First-principles data

According to RPBE on rescaled r2SCAN geometries, a freestanding (101) thin film (t = 1.19 nm) of MoSi₂ (I4/mmm, No. 139) (slab of 12 atomic planes cleaved to leave Si 0.99 Å above the underlying Mo plane on each face, conduction along [010] at 300 K) (remark: not checked against measurements) has a ballistic conductance divided by width (Gb/W) of 7.49 G₀/nm, an area-normalized ballistic conductance of 0.486 ×10¹⁵ S/m², a ratio of ballistic conductance per cross-sectional area to that of the bulk of 4.35 and a σ/σ_bulk in the constant relaxation time approximation with τ = τ_bulk of 2.69.
According to r²SCAN, a freestanding (110) thin film (t = 1.09 nm) of Ir (Fm3̄m, No. 225) (slab of 8 atomic layers, ordered F adlayer (9.5 atoms/nm²) on the top surface, 300 K, transport along [11̄0]) (remark: not checked against measurements; magnetic here, unlike the bulk, perhaps spuriously; functionals differ widely on its moments) has a Sharvin conductance per unit width with EF shifted by -0.2 eV of 18.1 G₀/nm, a Sharvin conductance per unit width with EF shifted by -0.1 eV of 17.9 G₀/nm, a Sharvin conductance per unit width with EF shifted by +0.1 eV of 18.8 G₀/nm and a Sharvin conductance per unit width with EF shifted by +0.2 eV of 19.8 G₀/nm.